Calculated properties

compound, case, functional, remark, ²⁷Al Fermi contact coupling A_iso [MHz], ²⁷Al anisotropic hyperfine constant b (A∥ = a + 2b) [MHz]
aluminium nitride, "Ti incorporated on the Al sublattice complexed with S incorporated on the N sublattice (Ti(Al)–S(N)), charge 0, spin 1, about C3v symmetry, nucleus: Al with 4 N at 1.84 to 1.91 Å, 3.19 Å from the atom with the most spin, mean of 6 alike", r2SCAN on HSE06 geometries, the isotropic part lacks core polarization, 3.34, 0.47